DFT results

We ran DD-PBE0 on HSE06 geometries on Li on a lattice site (Li<sub>C</sub>) in diamond (carbon) (charge 0, spin 3/2, about C3v symmetry, nucleus: C with 4 C at 1.49 to 1.55 Å, 4.16 Å from the atom with the most spin, mean of 3 alike) and found that its isotropic ¹³C hyperfine coupling a is -4.15 MHz, its axial ¹³C hyperfine coupling b (A∥ = a + 2b) is 0.85 MHz and its net spin on the atom (in its Voronoi cell) is 0.006 electrons.